DFT results

La6IrO12 (space group R-3) by DFT-r2SCAN → shear elastic modulus 52 GPa, Young modulus 138 GPa
Al3BeAs3Te (space group R3m) by DFT-r2SCAN → shear elastic modulus 44 GPa, Young modulus 109 GPa
Be2TiScGe2 (space group P-3m1) by DFT-r2SCAN → shear elastic modulus 91 GPa, Young modulus 216 GPa
Th5As4Se (space group I4/m) by DFT-PBEsol → shear elastic modulus 45 GPa, Young modulus 119 GPa
CeCaAs2 (space group R-3m) by DFT-r2SCAN → shear elastic modulus 37 GPa, Young modulus 93 GPa
AlGaNi3Ge (space group P-6m2) by DFT-PBEsol → shear elastic modulus 76 GPa, Young modulus 197 GPa
PtSr4Sb2 (space group I-42d) by DFT-r2SCAN → shear elastic modulus 18 GPa, Young modulus 46 GPa
La3CaSi8 (space group P6/mmm) by DFT-PBEsol → shear elastic modulus 19 GPa, Young modulus 53 GPa
pyroxmangite (MnSiO3) (space group P-1) by r2SCAN+U → shear elastic modulus 47 GPa, Young modulus 122 GPa
CuCoVO5H (space group P212121) by DFT-r2SCAN → shear elastic modulus 44 GPa, Young modulus 111 GPa
Zr10Al3N16 (space group R-3m) by DFT-r2SCAN → shear elastic modulus 125 GPa, Young modulus 315 GPa
NbBa2O4 (space group P4/mmm) by DFT-r2SCAN → shear elastic modulus 64 GPa, Young modulus 164 GPa